## HfZrO$_4$ (space group Pc), nitrogen–vacancy complex (N$_{\mathrm{O}}$–V$_{\mathrm{O}}$), polar o-phase, Hf/Zr on alternating (001) planes, q = -1, first O site: 2 × Hf at 2.12–2.24 Å, 2 × Zr at 2.15–2.26 Å, second O site: 2 × Hf at 2.13–2.25 Å, 2 × Zr at 2.13–2.26 Å
DFT (r2SCAN) results
remark: such values missed their lab check, which had only other elements; the frozen core may make Hf's shifts 10 to 20% too large
initial-state Hf 4f core-level shift ΔE$_B$ with respect to the perfect crystal for the atom at 1.7 Å from the defect centre: -0.51 eV
initial-state Hf 4f core-level shift ΔE$_B$ with respect to the perfect crystal for the atom at 1.8 Å from the defect centre: -0.73 eV

## baddeleyite-type HfO$_2$, carbon–hydrogen complex (C$_{\mathrm{O}}$–H$_{\mathrm{i}}$), charge state +1, at the O site coordinated by 3 Hf at 2.04–2.14 Å
DFT (r2SCAN) results
remark: such values missed their lab check, which had only other elements; the frozen core may make Hf's shifts 10 to 20% too large
Hf 4f ΔBE (initial state, defective minus perfect crystal, 2-atom average at 2.4 Å from the defect center): -0.16 eV
initial-state Hf 4f core-level shift ΔE$_B$ with respect to the perfect crystal for the atom at 2.6 Å from the defect centre: 0.45 eV
initial-state Hf 4f core-level shift ΔE$_B$ with respect to the perfect crystal for the atom at 3.0 Å from the defect centre: 0.39 eV
initial-state Hf 4f core-level shift ΔE$_B$ with respect to the perfect crystal for the atom at 3.1 Å from the defect centre: 0.31 eV
initial-state Hf 4f core-level shift ΔE$_B$ with respect to the perfect crystal for the atom at 3.2 Å from the defect centre: 0.17 eV
initial-state Hf 4f core-level shift ΔE$_B$ with respect to the perfect crystal for the atom at 3.6 Å from the defect centre: 0.34 eV

## hafnon (HfSiO$_4$), hafnium-site antimony (Sb$_{\mathrm{Hf}}$), in the q = +1 charge state
DFT (r2SCAN) results
remark: such values missed their lab check, which had only other elements; the frozen core may make Hf's shifts 10 to 20% too large
initial-state Hf 4f core-level shift ΔE$_B$ with respect to the perfect crystal for the atom at 3.6 Å from the defect centre: 0.28 eV